Al diffusion along the Σ13 (431)[-111] symmetric tilt grain boundary in fcc Cu was studied in RPBE (remark: the same calculation in r2SCAN missed its lab check; may depend on the cell's width), where its barrier to aluminum migration by an interstitial or interstitialcy mechanism along [-111] equals 1.25 eV and its barrier to aluminum migration by an interstitial or interstitialcy mechanism along [2-57] equals 1.25 eV.